First-principles data

- TiSn3S8 in P-3m1, substitutional selenium impurity at the sulfur site (Se_S) (site 3 of 4), 1/24 substitution: HSE06+D3(BJ) (remark: doubtful: it includes the strain energy of another functional's geometry) substitutional energy 0.32 eV
- Tl2MnSnTe4 in I-42m, (100) surface, 8.4 Å film: DFT (r2SCAN) (remark: not the ground state) surface energy per unit area 0.18 J/m2
- TiNbMo2N4 in P-6m2, (11-20) surface plane, 7.1 Å thick: r²SCAN+SOC surface energy per unit area 2.71 J/m2
- Hf2Cr3Mn in R-3m, neutral chromium vacancy (V_Cr), 24 atoms/cell: DFT (r2SCAN) DOS near E_F (about ±0.4 eV) 0.866 states/eV per atom
- L12 Fe3Ga in Pm-3m, substitutional cobalt impurity at the iron site (Co_Fe), 1/24 substitution: DFT (r2SCAN) DOS near E_F (about ±0.4 eV) 0.440 states/eV per atom, spin polarization ratio near the Fermi energy -37.61 %, net spin magnetisation per cell 57.5 Bohr magnetons, maximum site-projected spin moment 2.618 Bohr magnetons
- AlBAs2 in P-4m2, (100) surface, 9.1 Å film: r²SCAN+D3(BJ)-ATM ionization potential (IP) 4.80 eV
- Co3Ga3Ge in R-3m, neutral Co-on-Ge antisite, 28-atom cell: DFT-PBEsol DOS near E_F (about ±0.4 eV) 0.707 states/eV per atom, spin polarization ratio near the Fermi energy -19.02 %, net spin magnetisation per cell 5.157 Bohr magnetons, maximum site-projected spin moment 1.284 Bohr magnetons
- ordered YSc0.5In0.5N2 in C2/m, substitutional tin impurity at the indium site (Sn_In), 1/4 substitution: PET-MAD-S 1.6+D3(BJ) (machine-learned potential) substitutional energy 0.38 eV
- AgMnSe2 in R3m, (11-20) surface plane, 5.5 Å thick: DFT-PBEsol (remark: not the ground state) surface energy per unit area 0.40 J/m2
- ordered YSc2.5Al0.5N4 in C2/m, substitutional carbon impurity at the nitrogen site (C_N) (next to 4 Sc and 2 Y), 1/16 substitution: r²SCAN+D3(BJ) (remark: doubtful: it includes the strain energy of another functional's geometry) substitutional energy 4.15 eV
- Lu2O2Se in P-3m1, (11-20) surface, 7.4 Å film: HSE12 E_vac − E_CBM 2.01 eV
- BaAu4As2 in C2/m, (100) surface, 12.0 Å film: HISS DOS near E_F (about ±0.2 eV) 0.086 states/eV per atom